Simulation summary

AM05 gives Hf4TiV2N7 (space group R3m) (remark: not the ground state; doubtful) a DOS near EF (about ±0.4 eV) of 0.480 states/eV per atom.

PBEsol gives Ca3Au8Si3 (space group P-1) a DOS near EF (about ±0.4 eV) of 0.363 states/eV per atom.